crystal; symmetry; system; theory; remark; result
rutile TiO₂; P4₂/mnm; point defect V_O, charge 0, spin 1, about C1 symmetry, nucleus: Ti with 6 O at 2.00 to 2.03 Å, with the most spin; r2SCAN on HSE06 geometries; not checked against measurements; CQ(⁴⁷Ti) 17.7 MHz
cubic diamond (C); -; point defect Cl_C, -1 charge state with 2 unpaired e⁻; HSE06 (partly with r2SCAN force constants) + T-matrix; "not checked against measurements; leaves out scattering by the defect's spin or reorientation; from a small supercell, whose images affect the defect strongly"; resonance frequency for phonon scattering 9.1 THz
wet chemical oxidation of the Ga-As bond in GaAs (cluster model Ga(OH)₂(H₂O)-AsH₂) by aqueous H₂O₂; -; etchant conc. 1 M, multistep oxidation, 0 extra explicit H2O; PBE0-D3(BJ)/SMD//B3LYP-D4; "this method missed its lab check; B3LYP-D4 and ωB97M-V disagree, so the saddle may be misplaced; the metal has fewer neighbors than in many solids, so may react far more easily than its film; the metal may hold too few waters; ωB97M-V's barriers on metals are below measured ones"; "Gibbs free energy barrier at 25 °C (largest rise from the reactants or any preceding minimum) 102.2 kJ mol⁻¹; log10(k_Eyring/s⁻¹) per bond at 25 °C with 1 mol/L etchant -5.1"
cation-codoped polar orthorhombic ZrO₂ containing Y (6.25% of cation sites) and Nb (6.25% of cation sites); -; (001) film, biaxial strain ε = +2%, one quasi-random cation arrangement in a Zr₂₈Y₂Nb₂O₆₄ cell; r2SCAN+rVV10; -; "V per cation 35.03 Å3; mean anion polar displacement (fluorite reference) 0.255 angstrom; average in-plane normal stress, (σ1 + σ2)/2, tension positive 7.5 GPa"
N on O's site in amorphous In-Ga-Zn oxide (In:Ga:Zn = 1:1:2); -; at an O site originally bonded to Zn at 1.97 Å, In at 2.12 Å, In at 2.17 Å, In at 2.30 Å, Fermi level at the conduction band minimum, against ½N2 and ½O2; hybrid DFT (HSE06); "a learned potential made the glass; not checked against measurements, and a related check on crystals missed; a single hole may be bound too weakly; one site in one model"; energy required to form the defect in charge state 0 4.79 eV
C_i at the asymmetric 70° GB (10 -6 -4 1)/(8 -6 -2 -9), hcp Ru; -; site 89 of 94, sorted from most to least stable with an ML potential, 0.99 solute atoms nm⁻²; DFT (r2SCAN); not checked against measurements; segregation energy vs. lowest-energy bulk site in Ru (E_seg < 0: bound) 0.43 eV
perovskite BaTiO3 with 2 Y for Ti and 1 O vacancy in 8 formula units; -; lowest arrangement found, stress-free, space group P1, pseudocubic axes a ≤ b ≤ c; DFT (PBEsol); the same calculation in r2SCAN+rVV10 missed its lab check; "soft-mode frequency along the a axis 145 cm^-1; frequency of the soft mode polarized along b 138 cm^-1; c-axis soft-mode frequency 133 cm^-1; soft-mode fraction of the ionic dielectric constant along a 0.08; soft-mode share of the b-axis lattice permittivity 0.09; c-axis soft-mode contribution normalized to the c-axis ionic dielectric constant 0.10"
aqueous-phase [Zn(C₃H₆NO₂)(H₂O)₄]+; -; "octahedral, singlet, ligand bound by 1 amine N and 1 carboxyl O; ligand, in any protonation state: L-alaninate"; ωB97M-V/SMD//B3LYP-D4 with no outer waters; -; "HOMO level -9.900 eV; lowest unoccupied MO energy (orbital may be spatially diffuse) 0.425 eV; continuum solvation energy -423.0 kJ mol⁻¹; molecular dipole moment referenced to the center of mass 19.79 D"
(101) surface of α-cristobalite SiO₂ with 4.9 fluorine atoms per square nanometer; -; "etch step (*O)SiF3 + HF(g) + H2O(g) → *OH + H2O(g) + SiF4(g) (HF breaking the last Si-O back bond, with H2O as the proton's relay; once the site has reacted with 2 HF), lateral cell size: 1.63 nm²"; HSE06-D3(BJ)//r2SCAN+rVV10 with a ωB97M-V cluster correction; "r2SCAN+rVV10 missed its lab check on barriers; a higher saddle may lie on the way; the saddle covers only a later part of the step; the saddle covers only part of the step"; energy barrier for the back reaction from the adsorbed product complex 0.74 eV
tetragonal PbTiO₃; -; point defect Y_Pb; DD-RSH-CAM; this method missed its lab check on levels; "ZPL position for hole capture by a center of charge 0 2.88 eV; Franck–Condon relaxation energy on hole trapping by the 0 charge state 1.07 eV; mean phonon energy of the q → q + 1 hole-capture transition with q = 0 78 meV; lower limit of the Huang-Rhys parameter for hole capture at q = 0 13.8; classical barrier for nonradiative hole capture in charge state 0 0.76 eV; vertical emission energy for radiative hole capture by the 0 state 1.81 eV"
gas-phase dissociation Al(nPr)Cl⁺ → Al(nPr) + Cl⁺; -; -; ωB97M-V//ωB97X-D3(BJ); not checked against measurements; ΔE_diss(0 K) 10.16 eV
gas-phase dissociative electron attachment e⁻ + Se(tBu)Cl → Se(tBu) + Cl⁻; -; -; r2SCAN-D4//ωB97X-D3(BJ); not checked against measurements; thermochemical threshold Eth(0 K) -0.80 eV
W; Im-3m; -; optB88-vdW; -; relaxed volume difference with respect to the rev-vdW-DF2 value 1.1 %
polar orthorhombic (Pca21) ZrO2 with La on 6.25% of the cation sites and compensating vacancies on 1.56% of the O sites, with the dopants filling adjacent cation planes in turn, normal to the polar phase's b axis; -; stress-free, Zr30La2O63 cell, lowest unconstrained path found for polarization reversal in 32 formula units; DFT (LDA); not checked against measurements; activation barrier for ferroelectric switching 28.6 meV per formula unit
a-Si₃N₄ slab terminated by NH₂ (4.3 nm⁻²) and NH (4.3 nm⁻²); -; "reaction N-H* + HfCp(NMe2)3 → N-Hf(C5H5)(NMe2)2* + HNMe2 (HfCp(NMe2)3 = (cyclopentadienyl)tris(dimethylamido)hafnium) at a full inhibitor layer of butanoic acid (bound by nPrCOOH + NH2* → C4H7O2* + NH3; 4.3 per nm²), supercell area 1.16 nm², p_gas = 10 Pa"; transition-state theory on ωB97M-V//r2SCAN+rVV10; "not checked against measurements; from a constrained structure, not a true saddle; its edge-sharing tetrahedra may be unusually reactive; one patch of a glass that a learned potential made; the slab has a lower form; with estimated vibrations"; "activation energy of the reaction from the adsorbed state, from the local Arrhenius slope at 250 °C 5.25 eV; decadic logarithm of the rate coefficient in s⁻¹ for reaction out of the adsorbed state at 250 °C -39.6; log10 of the reactive uptake coefficient at 250 °C -50.0"
O dangling bond (backed by one Si) with added H near the interface of SiO2 on Si(111); -; 4.2 angstroms inside the SiO₂ (amorphous) from interface 1; HISS; "one site in one model; the defect moves or rebonds away from this site; a lower structure may be missing; the same calculation in HSE06 missed its lab check"; "dissociation energy to release a free H atom with the Fermi level at the VBM of Si (positive if bound) 2.38 eV; BE relative to gas-phase atomic H (EF = (EC + EV)/2 of Si, positive = favorable binding) 3.08 eV; H binding energy with respect to the isolated atom, Fermi energy at the conduction-band edge of Si (positive if binding is favourable) 3.78 eV"
wurtzite GaN; -; V_N–Cd_Ga pair, spin-polarized, total moment 0 μB at charge state +2 and 1 μB at charge state +1; HISS; "one charge is never the lowest (negative U); from an extrapolated curve; such barriers missed their lab check, and real ones can be far lower"; classical electron-capture energy barrier from the crossing of the configuration-coordinate curves, initial charge +2 1.01 eV
a single Cu adatom on monolayer h-BN; -; unreacted with the surface; DFT (PBEsol); the same calculation in r2SCAN+rVV10 missed its lab check; single-atom adsorption strength relative to the gas-phase atom (higher = more strongly bound) 0.48 eV
Au3Cd; Pm-3m; -; hybrid DFT (HSE06); not checked against measurements; "Fermi surface area (both spin channels included) 34.4 Å⁻²; Fermi velocity averaged over the Fermi surface 15.6 ×10⁵ m/s; density of states at the Fermi level 0.249 states/(eV atom)"
a-In–Ga–Zn–O with cation ratio In:Ga:Zn = 3:2:1; -; "Ga atom (bonded to 4 O; 3.51 Å from the defect) at interstitial H (charge -1; as a hydroxyl; nearest metals In at 2.6 Å, In at 2.7 Å, In at 2.9 Å, In at 2.9 Å and Ga at 3.2 Å)"; DFT (r2SCAN); "not checked against measurements; a learned potential made the glass; it may ionize in a larger cell; metals trap two of the electrons, and in HSE06 such forms are almost never as stable as charge +1; without the cell's charged background, about 0.2 eV higher per unit of positive charge; with the core hole its sign may differ"; "initial-state Ga 1s binding energy relative to the average for gallium in the defect-free film -0.27 eV; initial-state chemical shift of the Ga 1s XPS binding energy from the same atom's defect-free value -0.10 eV"
Mo₂C; Pbcn; point defect Cu_C; RPBE on r2SCAN geometries; not checked against measurements; defect formation energy of dissolved Cu, carbon chemical potential from diamond, Cu from its bulk 4.56 eV
the gas-phase dissociative electron attachment e⁻ + RuCpMe(CO)2 → RuMe(CO)2⁻ + Cp; -; -; PBE0-D3(BJ)//ωB97X-D3(BJ); not checked against measurements; thermochemical threshold Eth(0 K) 2.23 eV
unimolecular gas-phase decomposition of MnCl(CO)₄ to MnCl(CO)₃ + CO; -; -; B2GP-PLYP-D3(BJ)//ωB97X-D3(BJ); not checked against measurements; BDE(0 K) 1.17 eV
amorphous In-Ga-Zn oxide (In:Ga:Zn = 2:1:3); -; "In atom (with a share of the trapped electrons; neighbours O at 2.02, 2.23, 2.50 and 2.57 Å; H at 2.39 Å; nearest metal Zn at 2.46 Å; 1.86 Å from the defect) at an O vacancy holding one H (charge -1; as H on metal; the missing O was bonded to 1 In, 1 Ga and 2 Zn; nearest metals In at 1.9 Å, Ga at 1.9 Å, Zn at 2.4 Å, Zn at 2.4 Å and Zn at 3.4 Å)"; HSE06 ΔSCF on r2SCAN geometries; "not checked against measurements; a learned potential made the glass; it may ionize in a larger cell; metals trap two of the electrons, and in HSE06 such forms are almost never as stable as charge +1; without the cell's charged background, about 0.2 eV higher per unit of positive charge"; In 3d binding energy relative to the average for indium in the defect-free film -0.18 eV